We ran r²SCAN on Fe3ScIr2O9 (P63/mcm) and found that its calculated band gap is 0.47 eV.

When GeTa2O7 (P2/c) is calculated with r2SCAN+rVV10, the calculated band gap is 3.65 eV.

We ran HSE06 on GeIrO4 (P21/c) and found that its calculated band gap is 1.44 eV.

We ran r²SCAN on WGaSi (Fdd2) and found that its calculated band gap is 0.00 eV.